formula & space group & theory & E_form [eV/atom] \\
\hline
CHF & Amm2 & r²SCAN+D4 & -0.91 \\